Calculated properties

r²SCAN predicts that K₃InBr₄ [Pm3̄m] has a formation enthalpy of -1.67 eV per atom. r²SCAN predicts that Ni₄BeAs [Pmn2₁] has a formation enthalpy of -0.25 eV per atom. r²SCAN gives Zr₅CAs₃ [P6₃/mcm] a formation enthalpy of -1.15 eV per atom. r²SCAN predicts that Zr2AuAl3 [P63/mmc] has a formation enthalpy of -0.69 eV per atom.